Simulation summary

In5Ga3Se8 in C2 by AM05 → E<sub>form</sub> -0.45 eV atom⁻¹
LiBiO<sub>3</sub> in #167 by PBE+D3 → E<sub>form</sub> -1.19 eV atom⁻¹
Ta<sub>3</sub>VS<sub>10</sub> in #81 by DFT (PBE) (remark: doubtful: it relaxed to a cell whose proportions differ from the given one's by over 8%) → E<sub>form</sub> -0.69 eV atom⁻¹
3R-CuInO<sub>2</sub> by SevenNet-0 (machine-learned potential) → E<sub>form</sub> -1.18 eV atom⁻¹
NaLiB<sub>2</sub>O<sub>4</sub> in #82, ordered, space group I-4, 33% unlike pairs by MACE-MPA-0 (machine-learned potential) → E<sub>form</sub> -2.38 eV atom⁻¹
Bi3Se2S in P-3m1 by PBE+D3 (remark: doubtful: it includes the strain energy of another functional's geometry) → E<sub>form</sub> -0.19 eV atom⁻¹
CaCdSn in #189 by WC (remark: doubtful: it includes the strain energy of another functional's geometry) → E<sub>form</sub> -0.56 eV atom⁻¹
NbZrO4 in P-4m2 by optB86b-vdW → E<sub>form</sub> -3.12 eV atom⁻¹
AuAsP2O7 in C2 by SevenNet-l3i5+D3(BJ) (machine-learned potential) → E<sub>form</sub> -1.50 eV atom⁻¹
Co<sub>3</sub>Ag<sub>3</sub>Sn<sub>2</sub> in #25 by DFT (PBE) → E<sub>form</sub> 0.23 eV atom⁻¹
ScTaC<sub>2</sub> in #74 by r2SCAN meta-GGA (remark: doubtful: it includes the strain energy of another functional's geometry) → E<sub>form</sub> -0.86 eV atom⁻¹
EuPd<sub>2</sub>Sn<sub>2</sub> in #129 by DFT (PBEsol) → E<sub>form</sub> -0.77 eV atom⁻¹